Computed values

low-density a-InGaZnO4 model with ρ = 4.75 g·cm⁻³, Ga atom (bonded to 4 O at 1.84 to 1.88 Å), defect-free, quenched sample 8
functional: LAK on r²SCAN geometries
remark: such values missed their lab check; a learned potential made the glass
C_Q(⁷¹Ga): -8.9 MHz